Calculated properties

Within hybrid DFT (HSE06), tetragonal HfTiSi (P4/nmm, tetragonal) is found to have a N(E) within ~0.2 eV of EF of 0.642 states/eV per atom.